DFT results

## V2O3F2 in P-1
r²SCAN+U results
band-gap shift per unit pressure: -60.6 meV/GPa
calculated derivative of the band gap with respect to ln V: 3.88 eV
calculated derivative of the smallest direct gap with respect to ln V: 3.38 eV
logarithmic volume derivative of the magnetic moment: -0.07
bulk modulus: 64.0 GPa

## CrSe2 (chromium diselenide) in R3m
r²SCAN+rVV10 results
band-gap shift per unit pressure: -106 meV/GPa
calculated derivative of the band gap with respect to ln V: 3.27 eV
calculated derivative of the smallest direct gap with respect to ln V: -0.25 eV
logarithmic volume derivative of the magnetic moment: 0.60
bulk modulus: 30.9 GPa

## Cr(N2H5)2(SO4)2 (chromium(II) hydrazinium sulfate) in P-1
r²SCAN+rVV10 results
band-gap shift per unit pressure: 6.3 meV/GPa
calculated derivative of the band gap with respect to ln V: -0.28 eV
calculated derivative of the smallest direct gap with respect to ln V: -0.38 eV
logarithmic volume derivative of the magnetic moment: 0.02
bulk modulus: 43.8 GPa

## GaS2 in P-1
r²SCAN+rVV10 results
band-gap shift per unit pressure: 15.5 meV/GPa
calculated derivative of the band gap with respect to ln V: -0.30 eV
calculated derivative of the smallest direct gap with respect to ln V: -0.98 eV
bulk modulus: 19.2 GPa

## AlW4Se8 in F-43m
r2SCAN meta-GGA results
band-gap shift per unit pressure: -16.4 meV/GPa
calculated derivative of the band gap with respect to ln V: 1.50 eV
calculated derivative of the smallest direct gap with respect to ln V: 0.90 eV
logarithmic volume derivative of the magnetic moment: 0.41
bulk modulus: 91.2 GPa

## C2H4LiNaO5 in P-1
r²SCAN+rVV10 results
band-gap shift per unit pressure: -47.0 meV/GPa
calculated derivative of the band gap with respect to ln V: 1.10 eV
calculated derivative of the smallest direct gap with respect to ln V: 0.90 eV
bulk modulus: 23.3 GPa

## YCd4O(BO3)3 in Cm
r2SCAN meta-GGA results
band-gap shift per unit pressure: 32.1 meV/GPa
calculated derivative of the band gap with respect to ln V: -4.06 eV
calculated derivative of the smallest direct gap with respect to ln V: -4.81 eV
bulk modulus: 127 GPa

## Bi4Te3Se3 in Cm
r²SCAN+rVV10 results
band-gap shift per unit pressure: -155 meV/GPa
calculated derivative of the band gap with respect to ln V: 4.30 eV
calculated derivative of the smallest direct gap with respect to ln V: 4.30 eV
bulk modulus: 27.7 GPa

## K5H3S5O14 in C2/m
r2SCAN meta-GGA results
band-gap shift per unit pressure: 84.5 meV/GPa
calculated derivative of the band gap with respect to ln V: -1.73 eV
calculated derivative of the smallest direct gap with respect to ln V: -1.80 eV
bulk modulus: 20.5 GPa

## Sr5V3O12F in P63/m
r2SCAN meta-GGA results
band-gap shift per unit pressure: 11.7 meV/GPa
calculated derivative of the band gap with respect to ln V: -0.88 eV
calculated derivative of the smallest direct gap with respect to ln V: -0.91 eV
bulk modulus: 75.6 GPa

## Sr2GaSbSe5 in Cmc2_1
r²SCAN+rVV10 results
band-gap shift per unit pressure: -35.0 meV/GPa
calculated derivative of the band gap with respect to ln V: 1.57 eV
calculated derivative of the smallest direct gap with respect to ln V: 0.32 eV
bulk modulus: 44.9 GPa

## MgNbF6 in C2/m
r2SCAN meta-GGA results
band-gap shift per unit pressure: 52.8 meV/GPa
calculated derivative of the band gap with respect to ln V: -0.97 eV
logarithmic volume derivative of the magnetic moment: 0.00
bulk modulus: 18.4 GPa

## AgAuF5 in C2/c
r²SCAN+rVV10 results
band-gap shift per unit pressure: -94.6 meV/GPa
calculated derivative of the band gap with respect to ln V: 2.33 eV
calculated derivative of the smallest direct gap with respect to ln V: 1.41 eV
logarithmic volume derivative of the magnetic moment: 1.58
bulk modulus: 24.6 GPa

## C4H10N3O5P in P-1
r²SCAN+rVV10 results
band-gap shift per unit pressure: 5.8 meV/GPa
calculated derivative of the band gap with respect to ln V: -0.10 eV
bulk modulus: 17.4 GPa

## C9H11ClN4 in P-1
r²SCAN+rVV10 results
band-gap shift per unit pressure: -99.0 meV/GPa
calculated derivative of the band gap with respect to ln V: 1.05 eV
calculated derivative of the smallest direct gap with respect to ln V: 0.97 eV
bulk modulus: 10.6 GPa

## Ti2NbO6 in P-31m
r²SCAN+U results
band-gap shift per unit pressure: -6.8 meV/GPa
calculated derivative of the band gap with respect to ln V: 1.62 eV
calculated derivative of the smallest direct gap with respect to ln V: 1.47 eV
logarithmic volume derivative of the magnetic moment: 0.60
bulk modulus: 239 GPa